DFT results

When LuScY2O6 [Cm] is calculated with r²SCAN (remark: doubtful: the cell and its end members may not have kept one structure), the energy relative to the composition-weighted average of ScYO3 and LuYO3 in their Cm forms is 21.55 meV atom⁻¹.